With r2SCAN+rVV10, harmonic, we obtain for monoclinic Cu1 Sb3 Sn2 (space group Cc) a minimum r2SCAN phonon frequency at cell-doubling zone-boundary points (negative if imaginary) of 29 cm⁻¹, a r2SCAN frequency of the highest-lying Γ phonon before the LO-TO correction of 214 cm⁻¹, a lowest optical phonon frequency ω_opt(Γ) in r2SCAN (< 0 if imaginary) of 34 cm⁻¹, a mode-averaged phonon frequency ω_avg from the r2SCAN meta-GGA of 125 cm⁻¹, a zero-point energy EZP from r2SCAN phonons of 23.3 meV atom⁻¹ and an edge wavenumber ratio ν_high/ν_low for the first gap in the r2SCAN lattice vibration spectrum (1 in the absence of a gap) of 1.
With r2SCAN meta-GGA, we obtain for orthorhombic C1 S2 Tb4 (space group Cmmm) (remark: 4f moments left out) a net magnetic moment μ of 0.0 Bohr magnetons per atom.
With r2SCAN meta-GGA, we obtain for a (0001) slab of rhombohedral Ho3 S2 (space group R-3m) a WF of 3.7 eV.
With HSE06 hybrid DFT, we obtain for chalcopyrite MgSnP2 a maximum directional lattice thermal conductivity κ_lat at T = 300 K (BTE with HSE06 force constants) of 22.43 W/mK.
Calculations on monoclinic Cu2 S3 Se1 Si1 Zn1 (space group Cm) with r2SCAN meta-GGA yield a lattice thermal conductivity along the a axis at 300 K from the Boltzmann transport equation with r2SCAN of 7.32 W/mK, a lattice thermal conductivity along the b axis at 300 K (BTE, r2SCAN) of 6.44 W/mK, a c-axis lattice thermal conductivity at 300 K from the Boltzmann transport equation with r2SCAN of 6.52 W/mK, a cutoff MFP giving half of the total lattice thermal conductivity at 300 K by the BTE with the r2SCAN meta-GGA of 155.2 nm, an isotopically pure average lattice thermal conductivity at 300 K (r2SCAN, BTE) of 6.83 W/mK and a Γ_4ph/Γ_total of heat-carrying phonons at 300 K (r2SCAN, BTE) of 13.2 %.
Calculations on a (20-1) slab of monoclinic Fe8 In2 Sn1 (space group C2/m) with r2SCAN meta-GGA yield an E_surf of 1.3 J m⁻².
With Boltzmann equation in r2SCAN+U, we obtain for monoclinic Cu1 O5 Ti2 (space group C2/c) (temperature: 300, grain: 1) a mean phonon Γ/ω at 300 K (r2SCAN+U BTE) of 2.97 % and a coherence fraction κC/κL at 300 K (r2SCAN+U, BTE) of 15.28 %.
With r2SCAN meta-GGA, we obtain for a (210) slab of orthorhombic B1 Ni1 Rh1 (space group Pnma) (spin-restricted) an E_surf of 2.1 J m⁻².